Calculated properties

Calculations on adsorbed Cu(C2H5) on Al-terminated θ-CuAl2(001) with rev-vdW-DF2 yield a Bader charge on the adsorbate (net) of -0.80 e, a change in work function due to adsorption of one adsorbate per 1.46 nm² of 0.20 eV and a highest harmonic wavenumber of the adsorbate of 2987 1/cm.
With scalar-relativistic r2SCAN, we obtain for an isolated pair of neutral Ar and I atoms (lowest electronic state found, positive if the I end is positive) a dipole moment with the atoms 3.25 Å apart of -0.52 D and a dipole moment with the atoms 3.5 Å apart of -0.32 D.
Calculations on the reaction [C2H5O]* + MoO2Cl2 → Cl* + [C2H5O]MoO2Cl at a full inhibitor layer of ethanol (bound by EtOH + OH* → C2H5O* + H2O; 3.4 per nm²), less one molecule per cell, on non-crystalline SiO2 with 4.1 surface OH groups per square nanometer (1.45 nm² cell) with r2SCAN+rVV10 (remark: one patch of a glass that a learned potential made; the slab has a lower form) yield a q_Bader of the reacting Si atom at the transition state of 3.30 e, a q_Bader of the reacting O atom at the transition state of -1.32 e, a q_Bader of the reacting Mo atom at the transition state of 2.54 e and a q_Bader of the reacting Cl atom at the transition state of -0.65 e.
With RPA@PBEsol//r2SCAN+rVV10, we obtain for SiCl4 adsorbate on 4H-SiC(0001) with a complete Si–H termination layer (coverage 1.02 per nm², intact) (remark: not checked against measurements) an adsorption energy E_ads (negative = exothermic) of -0.21 eV.
With transition-state theory on optB88-vdW//r2SCAN+rVV10, we obtain for the reaction C3H9Si* + H2 → C3H10Si + H* at a full inhibitor layer of (dimethylamino)trimethylsilane (bound by SiMe3(NMe2) + H* → SiC3H9* + C2H7N; 2.7 per nm²) on OH-terminated a-MoO3 (4.1 OH/nm²) as a model for molybdenum native oxide (1.46 nm² cell, gas at 10 Pa) (remark: r2SCAN+rVV10 missed its lab check on layers' densities and losses; one patch of a glass that a learned potential made; with estimated vibrations) a decadic logarithm of the rate coefficient in s⁻¹ for reaction out of the adsorbed state at 250 °C of -11.6.
With TASK, we obtain for H_i near the interfaces of HfO2 with a SiO2 interlayer on Si(110) (1.7 Å into the amorphous SiO2 from interface 4, the lower (110) face of Si against SiO2, bonded to 1 O at charge +1, bonded to 2 Hf at charge -1) (remark: one site in one model; the H stays a proton, with its electrons on the stack's own atoms; a charge may be bound only by the small cell; its depth differs with its charge; the same calculation in HSE06 missed its lab check) a spacing of the (q/q−1) and (q+1/q) charge transition levels, U_eff = ε(q/q−1) − ε(q+1/q), at q = 0 of -1.62 eV.
With r2SCAN-D4//ωB97X-D3(BJ), we obtain for the reactant complex of the gas-phase reaction Mo(CO)5 + Si(NH2)(OSiH3)3 → MoH(NHSi(OSiH3)3)(CO)5 (singlet; second reactant: a molecular model of an amino group on oxide; surface modeled: silicon oxynitride) (remark: not checked against measurements) an enthalpy at 298 K with respect to the infinitely separated reactants of -118.7 kJ/mol.
Calculations on Nb on Al's site at the coherent twin boundary on (111) in Al (space group Fm-3m) (relative to its site in the bulk) with RPBE on rescaled r2SCAN geometries (VASP) (remark: not checked against measurements; the reference site may not be converged) yield an E_site at d = 0.0 Å from the fault center (hexagonal layer) of -0.054 eV and a site energy at 2.3 Å from the fault center (cubic stacking) of 0.152 eV.
Calculations on a Ga atom (bonded to 4 O; 2.51 Å from the defect) at an O vacancy holding two H (charge +2; as one H on metal and a hydroxyl; the missing O was bonded to 1 In and 2 Ga; nearest metals Ga at 1.7 Å, In at 2.2 Å, Ga at 2.5 Å, Zn at 3.0 Å and Ga at 3.5 Å) in a-InGaZnO4 at a low density of 5.53 g/cm³ with r2SCAN (remark: not checked against measurements; a learned potential made the glass; without the cell's charged background, about 0.2 eV higher per unit of positive charge; with the core hole its sign may differ) yield an initial-state Ga 1s core-level shift (CLS) from the mean Ga binding energy in the defect-free film of 0.18 eV and an initial-state chemical shift of the Ga 1s XPS binding energy from the same atom's defect-free value of 0.25 eV.
Calculations on a Cr_Ga center in β-gallium sesquioxide (charge +1, spin 1, on the Ga site with 6 O at a mean 2.00 Å, about Cs symmetry, nucleus: Ga with 4 O at 1.82 to 1.89 Å, 3.32 Å from the atom with the most spin, mean of 2 alike) with HSE06 yield a nuclear quadrupole coupling constant (NQCC) of gallium-69 of 23.4 MHz, an asymmetry parameter η of 0.89, a Voronoi atomic spin population ρ of 0.004 electrons, a l = 0 projected spin population in the atom's PAW sphere of 0.002 electrons and a p-projected spin magnetization within the atom's PAW sphere of 0.003 electrons.
With r2SCAN-D4/SMD//B3LYP-D4, we obtain for Si–N bond cleavage by H2O, aided by H2PO4⁻(aq), in the Si(NH2)3-NH2 cluster model of silicon nitride (3 further explicit waters, etchant at 1 mol/L, an alternative to the lowest path found, associative path) (remark: this method missed its lab check; ωB97M-V's Si-N barriers are far below those from measured etch rates) a ΔG‡ at 25 °C (maximum rise in G from the reactants or any prior minimum) of 33.0 kJ/mol.
With ωB97M-V/SMD//B3LYP-D4 with 12 explicit outer waters, we obtain for the reaction [Co(C6H5N3)(H2O)5]²⁺ ⇌ [Co(C6H4N3)(H2O)5]⁺ + H⁺ in aqueous solution (ligand, in any protonation state: benzotriazole) (remark: this method missed its lab check; the method's mean absolute error on like measurements is 1.6 log units) a pKa value at 25 °C of 5.4 and a ΔG°_rxn(25 °C) of 31.0 kJ/mol.
Calculations on the gas-phase reaction BCl2(NEtMe) → BHCl2 + MeN=CHMe with ωB97M-V//PBE0-D3(BJ) (remark: not checked against measurements) yield a one-step enthalpy of the transition state relative to the reactants at 298 K of 241.9 kJ/mol, a single-step barrier height in Gibbs free energy at 298 K and 1 bar of 244 kJ/mol, a single-step barrier height in Gibbs free energy at 500 K and 1 bar of 244 kJ/mol and a single-step barrier height in Gibbs free energy at 700 K and 1 bar of 245 kJ/mol.
With harmonic transition-state theory on optB88-vdW//rev-vdW-DF2, we obtain for CH3CCHC(CH2)O* dissociation to CH3CCHCCH2* + O* on the CoAl(110) surface exposing both Al and Co (remark: the same calculation in rev-vdW-DF2 missed its lab check on barriers) a log10(k_f/s⁻¹) at 200 °C of 8.6, a log10(k_f/s⁻¹) at 300 °C of 9.4, a log10(k_f/s⁻¹) at 400 °C of 10.0 and a log10(k_rev/s⁻¹) at 300 °C, per site at unit coverages of 2.2.
Calculations on the reaction [I]* + HfCp(NMe2)3 → NMe2* + [I]Hf(C5H5)(NMe2)2 (HfCp(NMe2)3 = (cyclopentadienyl)tris(dimethylamido)hafnium) at a full inhibitor layer of iodoethane (bound by EtI → C2H4* + I* + ½ H2; 2.5 per nm²) on bare Ru(0001) (1.57 nm² cell, gas at 10 Pa) with transition-state theory on optB88-vdW//r2SCAN+rVV10 (remark: not checked against measurements; from a constrained structure, not a true saddle; the final products' energy is unknown; with estimated vibrations) yield a log10 of the site-normalized net reaction rate in s⁻¹ at 150 °C, with competing channels neglected of -22.2, a log10 of the site-normalized net reaction rate in s⁻¹ at 250 °C, with competing channels neglected of -19.3 and a log10 of the site-normalized net reaction rate in s⁻¹ at 350 °C, with competing channels neglected of -17.3.
Calculations on a Ru_B center in monoclinic Al7BN8 (space group Cm) (an ordered alloy) with DD-RSH-CAM (remark: less sure for a partly filled d or f shell) yield a charge-state transition level (2+/+) referenced to the VBM of 1.00 eV, a charge-state transition level (2+/+) under the CBM of 4.92 eV, a charge-state transition level (+/0) referenced to the VBM of 2.63 eV, a donor ionization energy (+/0) of 3.29 eV, an acceptor ionization energy (0/-) of 3.23 eV and a charge-state transition level (0/-) under the CBM of 2.68 eV.
Calculations on PCl3 adsorbate on a clean CoSi2(111) substrate ending in a Si/Co/Si trilayer (coverage 0.91 per nm², reacted: split into P (on Co and Si), 2 × Cl (on Si) and Cl (on Co and Si), 3 P-Cl bonds opened) with r2SCAN+rVV10 (remark: not checked against measurements; other products may be lower) yield a reactive adsorption energy from the gas (negative if exothermic) of -3.79 eV.
With r2SCAN+rVV10, we obtain for the reaction N-H* + Hf(NMe2)4 → N-Hf(NMe2)3* + HNMe2 (Hf(NMe2)4 = tetrakis(dimethylamido)hafnium) at a full inhibitor layer of HCOOH (bound by HCOOH + NH2* → CHO2* + NH3; 4.3 per nm²), less one molecule per cell, on non-crystalline Si3N4 with 4.3 surface NH2 and 4.3 surface NH per square nanometer (1.16 nm² cell) (remark: an unconfirmed saddle; one patch of a glass that a learned potential made; the slab has a lower form) a TS H–N distance (reacting, shortest of 4) of 1.01 Å, a r_TS(H–N), longest of 4 reacting contacts of 3.47 Å, a min of the two reacting Hf-N distances at the TS of 2.29 Å and a longer reacting Hf–N bond distance at the saddle point of 2.78 Å.
Calculations on Mo (space group Im-3m) (under a constant hydrostatic tension of 2 GPa, in tension along [111], other stresses relaxed, stress and strain counted from the hydrostatic state) with PBEsol (remark: past the first instability in r2SCAN) yield a σ_true at 22.5% tensile strain of 31.1 GPa, a σ_true at 25% tensile strain of 30.6 GPa and a σ_true at 27.5% tensile strain of 29.8 GPa.
With rev-vdW-DF2, we obtain for an adlayer of SiCl on Si-terminated Mo3Si(110) (1.35 nm² cell) an electron work function at a surface coverage of 5.9 nm⁻² of 5.45 eV, an adsorbate Bader charge, averaged over the adlayer, at 5.9 adsorbates/nm² of -0.10 e, an electron work function at a surface coverage of 7.4 nm⁻² of 5.46 eV, an adsorbate Bader charge, averaged over the adlayer, at 7.4 adsorbates/nm² of -0.08 e, an electron work function at a surface coverage of 8.9 nm⁻² of 5.52 eV and an adsorbate Bader charge, averaged over the adlayer, at 8.9 adsorbates/nm² of -0.07 e.
With harmonic transition-state theory on rev-vdW-DF2, we obtain for the reaction SiFI3* → SiFI2* + I* on Si-terminated tetragonal WSi2(112) (remark: this method missed its lab check on barriers; the surface itself rearranges; the saddle is mainly another motion than the bond's breaking) a log10(k_rev/s⁻¹) at 300 °C, per site at unit coverages of -4.4.
Calculations on a Rh_Al center in sapphire (aluminum(III) oxide) (net spin 2 μB at charge -2 and 1 μB at charge -3) with HSE06 (remark: one charge is never the lowest (negative U); from an extrapolated curve; such values missed their lab check) yield a reorganisation energy λ for q = -3, starting at the q = -2 equilibrium geometry of 2.16 eV.
With r2SCAN+rVV10, we obtain for (Ca, Zr)-codoped GaN in the rocksalt structure (16.7% and 16.7% of cation sites, respectively) (stress-free, one quasi-random Ga32Ca8Zr8N48 cell) (remark: not checked against measurements) a lattice constant a of 4.505 Å.
Calculations on a surface Si atom (bonded to Si, and to 2 F and N of the adsorbate; 1.2 Å above the adsorbate-free surface's top heavy atom) beside reacted NF3 (split into FN (on Si) and 2 × F (on Si)) on silicon (100) surface in the 2×1 reconstruction with one hydrogen atom bonded to each dimer atom (coverage 0.85 per nm²) with PBEsol ΔSCF on r2SCAN+rVV10 geometries (remark: other products may be lower) yield a Si 2p3/2 binding energy (referenced to the vacuum level of the adsorbate-free surface, calibrated to one measured line) of 106.73 eV and a ΔE_B(Si 2p3/2) relative to the substrate line of 2.74 eV.
With optB88-vdW//r2SCAN+rVV10, we obtain for the reaction MoCl5 → MoCl4* + Cl* at a full inhibitor layer of aniline (bound by aniline + OH* → C6H6N* + H2O; 4.2 per nm²) on non-crystalline HfO2 with 6.7 surface OH groups per square nanometer (1.19 nm² cell) (remark: not checked against measurements; an unconfirmed saddle; one patch of a glass that a learned potential made; the adsorbed precursor is ionized, so this holds only at about one per cell) an E_a from the adsorbed state of 1.94 eV.
Calculations on gaseous Mo(O)H⁺ (triplet, cation of: hydridooxomolybdenum) with ωB97X-D3(BJ) yield a r(Mo-O) of 1.604 Å, a r(Mo-H) of 1.689 Å and an angle between the Mo–H and Mo–O bonds of 106 deg.
Calculations on gaseous FeBr (name: iron monobromide) with ωB97M-V//ωB97X-D3(BJ) (remark: not checked against measurements) yield a vertical detachment energy of the anion of 1.87 eV.
With HSE06, we obtain for the N_O-H complex near the amorphous Al2O3/bixbyite In2O3(001) interface (0.1 Å into the bixbyite In2O3 from interface 1) (remark: one site in one model; includes a wider rearrangement of the stack; not checked against measurements) a binding energy (positive if bound) relative to interstitial H 7.3 Å into the bixbyite In2O3 (Fermi level at mid-gap of bixbyite In2O3) of 0.35 eV.
With ωB97M-V//ωB97X-D3(BJ), we obtain for gaseous As(NH2)2 (name: diamidoarsenic) a proportion of As 4p character in the vertically ionised molecular orbital of 74 %, a proportion of N 2p character in the vertically ionised molecular orbital of 19 % and a root-mean-square (RMS) radius of the orbital from which the electron is removed in vertical ionization of 1.7 Å.
With detailed balance with unit sticking on r2SCAN+rVV10//rev-vdW-DF2, we obtain for SiH3Cl(ads) on Si-terminated MoSi2(112), tetragonal phase (remark: the same calculation in rev-vdW-DF2 missed its lab check on binding energies) a desorption rate constant at 200 °C, log10(k/s⁻¹) of 11.8, a desorption rate constant at 300 °C, log10(k/s⁻¹) of 12.2 and a desorption rate constant at 400 °C, log10(k/s⁻¹) of 12.5.
Calculations on the SiF3⁺ + Br + 2e⁻ channel in electron ionization of gaseous SiF3Br with r2SCAN-D4//ωB97X-D3(BJ) (remark: not checked against measurements) yield a thermodynamic energy threshold E_thr at 0 K of 13.42 eV.
With r2SCAN-D4//ωB97X-D3(BJ), we obtain for the gas-phase dissociation InMe(acac) → InMe + acac (acac: acetylacetonato) (remark: not checked against measurements) a BDE(0 K) of 2.55 eV.